| crystal | symmetry | case | method | remark | result |
|---|---|---|---|---|---|
| BaCa2F6 | P-3m1 | P3m1 order with 17% unlike pairs | PBEsol | - | formation energy -3.89 eV per atom |
| Bi2Sc2Se3Te3 | Cm | at 3 GPa | MACE-MPA-0+D3(BJ) (machine-learned potential) | - | volume per atom 25.0 Å³ per atom |
| HfP2Zn | R3m | at 2 GPa | PET-MAD-S 1.6 (machine-learned potential) | - | volume per atom 21.9 Å³ per atom |
| CuAu-ordered In0.5Ga0.5Sb | - | (001) biaxial strain, ε∥ = +1%, ε⊥ = 0 | LDA | - | E_strain 1.563 meV atom⁻¹; mean in-plane stress σ∥ (positive = tensile) 1.096 GPa |
| ordered Mg0.75Zn0.25O | Pmmm | -3% axial strain in the [100] direction | PBEsol | - | calculated band gap 3.06 eV |
| wolframite-type ScTaO4 | P2/c | - | PBE | - | volume per atom 11.9 Å³ per atom |
| Co3GeSi3V | R3 | - | r2SCAN | - | calculated band gap 0.00 eV |
| CrFeB8 | P2/m | -1.2% biaxial strain in the (001) plane | PBE | doubtful: the average over energy may be far from the value at the Fermi level itself, and can even change the other way | electronic DOS in a window of about ±0.2 eV centered on the Fermi energy 0.191 states/eV per atom |
| In2GaAlO6 | P-6m2 | - | PBE | - | directional harmonic mean hole mass ⟨1/mh*⟩⁻¹ 1.800 m₀ |
| CoPtAl2 | P3m1 | - | EAM (force field) | doubtful: it relaxed to a cell whose proportions differ from the given one's by over 8% | c44 37.86 GPa |
| InGaSeTe | Ima2 | -1.2% biaxial strain in the (001) plane | r2SCAN | - | volume per atom 28.8 Å³ per atom |
| ordered Zr0.5Ti0.5O2 | Cmmm | -1.5% axial strain in the [001] direction | PBE | - | distance from Ti to its farthest first-shell neighbor 1.997 Å; mean transverse normal strain 0.508 % |